PET-OMat-S (machine-learned potential) run on indium carbide In13C2 (space group #166) finished: bulk modulus B = 36 GPa
MACE-MPA-0 (machine-learned potential) run on CaMg6Lu (space group P-6m2) finished: bulk modulus B = 36 GPa
PBEsol+D3 run on H5AsCl2 (space group #44) finished: bulk modulus B = 19 GPa
MACE-MPA-0 (machine-learned potential) run on Mn-Au compound MnAu3 (space group #139) (remark: not the ground state) finished: bulk modulus B = 122 GPa
DFT-PBEsol run on Al2PoTe2 (space group #44) finished: bulk modulus B = 27 GPa
DFT (r2SCAN) run on ordered W0.5Mo0.5Co (space group #123) finished: bulk modulus B = 290 GPa
PET-OMAD-S (machine-learned potential) run on ordered Ga0.4Al0.6As (space group #8) finished: bulk modulus B = 66 GPa
DFT (r2SCAN) run on TaIr2Al5 (space group I4/mmm), on the lattice of TaCo2Al5 finished: bulk modulus B = 258 GPa